DFT results

- Hf₄TaSe₁₀ [P1̄, no. 2]: r²SCAN+SOC N(E) within ~0.4 eV of EF 0.266 states/eV per atom
- LaNiZn [P6̄2m, no. 189]: LAK N(E) within ~0.4 eV of EF 0.654 states/eV per atom
- TiCu₃S₄ [P4̄3m, no. 215]: DFT-r2SCAN N(E) within ~0.4 eV of EF 0.692 states/eV per atom
- V3Te2 [I4/mmm], Se substituting for Te, 1 in 10: r²SCAN+D3(BJ) N(E) within ~0.4 eV of EF 0.681 states/eV per atom
- Co₂NiCuAl₄ [Pmm2, no. 25]: DFT-HSE06 N(E) within ~0.4 eV of EF 0.207 states/eV per atom
- GdNiO₃ [R3̄c, no. 167]: TM (remark: doubtful) N(E) within ~0.4 eV of EF 0.190 states/eV per atom
- Y₅Rh₂Pt [Fmmm, no. 69], neutral platinum on the rhodium site (Pt_Rh), periodic cell with 32 atoms: DFT-r2SCAN N(E) within ~0.4 eV of EF 0.784 states/eV per atom
- TiCo6Al5 [Cmmm], neutral Al vacancy (site 3 of 3), 36-atom cell: DFT-HSE06 N(E) within ~0.4 eV of EF 0.252 states/eV per atom
- Ti₃Mo₄RuN₈ [Cm, no. 8], neutral molybdenum-site vacancy (V_Mo) (site 3 of 4), periodic cell with 32 atoms: DFT-PBEsol N(E) within ~0.4 eV of EF 0.372 states/eV per atom
- ordered In₀.₆₂₅Ga₀.₃₇₅Te [I4/mmm, no. 139], neutral tellurium on the gallium site (Te_Ga) (site 1 of 2), periodic cell with 32 atoms: DFT-HSE06 N(E) within ~0.4 eV of EF 0.342 states/eV per atom
- Fe11Si [Cmmm]: DFT-r2SCAN N(E) within ~0.4 eV of EF 0.577 states/eV per atom, spin polarization near the Fermi level -41.37 %, maximum site-projected spin moment 2.789 μB
- Ca₂Pt₄NiGe₃ [P4̄m2, no. 115], neutral hydrogen in an interstitial position (Hᵢ), periodic cell with 30 atoms: optB88-vdW N(E) within ~0.4 eV of EF 0.578 states/eV per atom
- AgInSnSe₄ [Imma, no. 74]: optB88-vdW N(E) within ~0.4 eV of EF 0.345 states/eV per atom
- Ba8Pd3P [R-3m], neutral Pd vacancy, 24-atom cell: r²SCAN+SOC N(E) within ~0.4 eV of EF 0.836 states/eV per atom
- Ba₂Ag₃InAl₄ [P4̄m2, no. 115]: HSEsol N(E) within ~0.4 eV of EF 0.475 states/eV per atom
- La3Co3Ni3As5P [P2], far pair: HISS N(E) within ~0.4 eV of EF 0.329 states/eV per atom
- Ca3YNi8 [Cm], neutral Y-on-Ca antisite (next to 3 Ca, 12 Ni and 1 Y), 36-atom cell: HSEsol N(E) within ~0.4 eV of EF 0.532 states/eV per atom
- PbPdO₂ [Imma, no. 74], neutral lead on the palladium site (Pb_Pd), periodic cell with 32 atoms: DFT-PBEsol (remark: doubtful: the average over energy may be far from the value at the Fermi level itself, and can even change the other way) N(E) within ~0.4 eV of EF 0.099 states/eV per atom
- VIr₂Co [P4/mmm, no. 123]: r²SCAN+SOC N(E) within ~0.4 eV of EF 0.633 states/eV per atom
- TaNb₇N₅ [Amm2, no. 38]: DFT-PBEsol N(E) within ~0.4 eV of EF 0.524 states/eV per atom
- Ti8C5 [R-3m], Gd substituting for Ti (3-fold site), 1 in 16: DFT-HSE06 N(E) within ~0.4 eV of EF 0.366 states/eV per atom, spin polarization near the Fermi level -0.23 %, net spin magnetic moment per cell 7.796 μB, maximum site-projected spin moment 7.069 μB
- Sc₄BiSb₂ [I4̄2d, no. 122], neutral antimony-site vacancy (V_Sb), periodic cell with 28 atoms: DFT-r2SCAN N(E) within ~0.4 eV of EF 1.068 states/eV per atom
- Hf₂TaSe₃Te₃ [P1, no. 1]: BEEF-vdW N(E) within ~0.4 eV of EF 0.407 states/eV per atom
- BaYP₂O₈ [P3̄m1, no. 164], sulfur incorporated on the phosphorus sublattice (S_P), on 1 of 6 sublattice sites: DFT-HSE06 N(E) within ~0.4 eV of EF 0.504 states/eV per atom
- ordered Hf₁.₅Zr₁.₅O [P1, no. 1]: DFT-PBEsol N(E) within ~0.4 eV of EF 0.531 states/eV per atom, energy of mixing ΔE_mix (reference states: Zr₃O and Hf₃O, both in space group R3̄c) 1.713 meV atom⁻¹
- Ti3Mo2Co [P4/mmm], neutral Ti-on-Co antisite, 24-atom cell: DFT-r2SCAN (remark: doubtful) N(E) within ~0.4 eV of EF 1.085 states/eV per atom, spin polarization near the Fermi level -1.81 %, maximum site-projected spin moment 1.149 μB
- VTaC₂ [P3, no. 143], molybdenum incorporated on the tantalum sublattice (Mo_Ta) (site 3 of 3), on 1 of 9 sublattice sites: r²SCAN+SOC N(E) within ~0.4 eV of EF 0.455 states/eV per atom
- LaPdGa₂Ge [C2, no. 5]: DFT-PBEsol (remark: doubtful: it relaxed to a cell whose proportions differ from the given one's by over 8%) N(E) within ~0.4 eV of EF 0.263 states/eV per atom
- Sc₈PdCu₂ [C2/m, no. 12]: DFT-PBEsol N(E) within ~0.4 eV of EF 0.982 states/eV per atom
- Nb₂Mn₃Al [P6₃/mmc, no. 194]: DFT-PBEsol N(E) within ~0.4 eV of EF 1.185 states/eV per atom, spin polarization near the Fermi level 37.96 %, arithmetic mean of the Voigt and Reuss shear moduli 60.56 GPa, Hill-averaged Young's modulus 166.4 GPa, elastic stiffness constant C11 290.6 GPa, elastic stiffness constant C12 224.3 GPa
- TiNb [I4/mmm], neutral Nb vacancy (site 2 of 2), 32-atom cell: DFT-PBEsol N(E) within ~0.4 eV of EF 1.546 states/eV per atom
- Mg₃Y₃Zn₂Al [P31m, no. 157], neutral aluminum on the magnesium site (Al_Mg), periodic cell with 27 atoms: DFT-PBEsol N(E) within ~0.4 eV of EF 0.644 states/eV per atom